Computed values

- Ni4GeSi3 in Cmc21, orthorhombic, Al-on-Si substitution (Al_Si) (next to 6 Ni and 2 Si), doped with 16.7% aluminum: LDA density of states within about 0.4 eV of the Fermi level 0.276 states/eV per atom
- MgZnO2 (magnesium zinc oxide), (001)-oriented slab, ~12 Å thick ({110} of the parent cubic lattice), outermost Zn replaced by Cu: GGA-PBEsol work function 6.03 eV
- MoMn2B4 (molybdenum manganese boride) in Immm, orthorhombic, (100) surface plane, 6.0 Å thick: BEEF-vdW density of states within about 0.2 eV of the Fermi level 0.382 states/eV per atom, spin polarisation near the Fermi level -13.78 %, largest spin moment on one atom 2.690 μB
- Sr-Ag compound SrAg4 in I4/mmm, tetragonal, (100) surface plane, 8.6 Å thick: HISS+SOC work function 3.27 eV